Computed values

At the HSE06 on r2SCAN geometries level, an In atom (bonded to 5 O; 2.70 Å from the defect) at interstitial H (charge -1; as H on metal; nearest metals Ga at 1.6 Å, Ga at 2.5 Å, In at 2.7 Å, Ga at 3.2 Å and Ga at 3.8 Å) in a-InGaZnO₄ at a low density of 5.24 g/cm³ (remark: such values missed their lab check, which had only other elements; a learned potential made the glass; usually not the lowest form at this charge) shows a ¹¹⁵In C_Q of 143 MHz.
At the r2SCAN with semicore states level, an In atom (bonded to 5 O at 2.04 to 2.36 Å) in amorphous multicomponent oxide with In, Ga and Zn cations in a mole ratio of 2:1:1 (sample 4, generated by quenching, no defect introduced) (remark: such values missed their lab check, which had only other elements; a learned potential made the glass) shows a ¹¹⁵In C_Q of -357 MHz.
At the r2SCAN meta-GGA level, an In atom (bonded to 6 O; 3.49 Å from the defect) at an O vacancy holding one H (charge -1; as H on metal; the missing O was bonded to 1 In, 1 Ga and 2 Zn; nearest metals Ga at 1.5 Å, In at 1.9 Å, Zn at 2.2 Å, In at 3.0 Å and In at 3.6 Å) in amorphous multicomponent oxide with In, Ga and Zn cations in a mole ratio of 2:1:2 (remark: such values missed their lab check, which had only other elements; a learned potential made the glass; metals trap two of the electrons, and in HSE06 such forms are almost never as stable as charge +1) shows a ¹¹⁵In C_Q of 244 MHz and a quadrupolar asymmetry parameter η_Q of 0.68.
According to r2SCAN meta-GGA, an In atom (bonded to 6 O; 3.37 Å from the defect) at an O vacancy holding one H (charge +1; as H on metal; the missing O was bonded to 4 In; nearest metals In at 2.1 Å, In at 2.2 Å, In at 2.3 Å, In at 2.6 Å and In at 3.5 Å) in amorphous In-Ga-Zn oxide (In:Ga:Zn = 10:1:1) (remark: such values missed their lab check, which had only other elements; a learned potential made the glass) has a ¹¹⁵In C_Q of 192 MHz and a quadrupolar asymmetry parameter η_Q of 0.21.
According to LAK on r2SCAN geometries, an In atom (bonded to 5 O at 2.09 to 2.23 Å) in amorphous indium-gallium oxide (3:1 In:Ga) (sample 3, generated by quenching, no defect introduced) (remark: such values missed their lab check, which had only other elements; a learned potential made the glass) has a ¹¹⁵In C_Q of -117 MHz.
According to HSE06 on r2SCAN geometries, an In atom (bonded to 5 O and 1 H; to 5 O without the defect; 2.22 Å from the defect) at interstitial H (charge -1; as H on metal; nearest metals In at 1.9 Å, In at 2.0 Å, In at 2.2 Å, Zn at 2.9 Å and Ga at 3.2 Å) in amorphous multicomponent oxide with In, Ga and Zn cations in a mole ratio of 2:2:1 (remark: such values missed their lab check, which had only other elements; a learned potential made the glass; usually not the lowest form at this charge; the sign means little, as η is near 1) has a ¹¹⁵In C_Q of -167 MHz.
According to r2SCAN meta-GGA, an In atom (bonded to 6 O; 3.14 Å from the defect) at interstitial H (charge -1; as H on metal; nearest metals Zn at 1.7 Å, Zn at 1.7 Å, Zn at 2.4 Å, Zn at 3.1 Å and In at 3.1 Å) in amorphous multicomponent oxide with In, Ga and Zn cations in a mole ratio of 1:3:2 (remark: such values missed their lab check, which had only other elements; a learned potential made the glass; usually not the lowest form at this charge) has a ¹¹⁵In C_Q of -209 MHz and a quadrupolar asymmetry parameter η_Q of 0.56.
At the HSE06 on r2SCAN geometries level, an In atom (bonded to 5 O at 2.03 to 2.18 Å) in amorphous multicomponent oxide with In, Ga and Zn cations in a mole ratio of 4:1:1 (sample 4, generated by quenching, no defect introduced) (remark: such values missed their lab check, which had only other elements; a learned potential made the glass) shows a ¹¹⁵In C_Q of 192 MHz.
At the HSE06 on r2SCAN geometries level, an In atom (bonded to 6 O; to 5 O without the defect; 3.74 Å from the defect) at interstitial H (charge +1; as a hydroxyl; nearest metals In at 2.5 Å, In at 2.6 Å, In at 2.7 Å, In at 2.7 Å and In at 2.7 Å) in amorphous In2O3 (remark: such values missed their lab check, which had only other elements; a learned potential made the glass) shows a ¹¹⁵In C_Q of -174 MHz.
According to HSE06 on r2SCAN geometries, an In atom (bonded to 6 O; 3.25 Å from the defect) at an O vacancy (charge 0; the missing O was bonded to 3 In; nearest metals In at 1.9 Å, In at 2.5 Å, In at 2.5 Å, In at 3.1 Å and In at 3.3 Å) in amorphous indium-zinc oxide (5:1 In:Zn) (remark: such values missed their lab check, which had only other elements; a learned potential made the glass; it may ionize in a larger cell) has a ¹¹⁵In C_Q of 194 MHz.